First-principles data

- La3Zn2Sn2 in #71, (100) facet, 8.9 Å film: WC calculated VBM–CBM gap 0.00 eV